Computed values

PBEsol ΔSCF on r2SCAN+rVV10 geometries gives an F atom (bonded to Mo, and to 2 Hf of the surface) of intact adsorbed MoF6 on bare (001) surface of monoclinic HfO2 (coverage 0.95 per nm²) (remark: not checked against measurements; the surface is metastable, as it has a lower form; partly dissociated, with a bond stretched by over 18%; at best metastable, as a reacted form is lower; a bond of the surface opens) a core-level F 1s binding-energy shift (relative to F bonded to Mo in gaseous MoF6) of -2.12 eV.
HSE06 ΔSCF on r2SCAN+rVV10 geometries predicts that an F atom (in C5H3F6O2; bonded to C; one of 6 alike) of reacted hexafluoroacetylacetone (enol) (turned into C5H3F6O2 (with H from the slab, on Si)) on Si(111), with one H on each top Si atom (coverage 0.87 per nm²) (remark: not checked against measurements; other products may be lower) has a core-level F 1s binding-energy shift (relative to F bonded to C in gaseous Hhfac, a mean over 6 such atoms) of -1.74 eV.